DFT results

Ga in Si(001) at +2% strain under H at Δμ = −0.4 eV by DFT (r2SCAN) => surface energy 0.727 J/m², clearing potential -1.07 eV, distance to a phase boundary 0.21 eV, segregation energy -0.427 eV